crystal & space group & method & magnetic moment per atom [μ_B/atom] \\
\hline
SrNi9P5 & P63/mmc & r2SCAN meta-GGA & 0.00 \\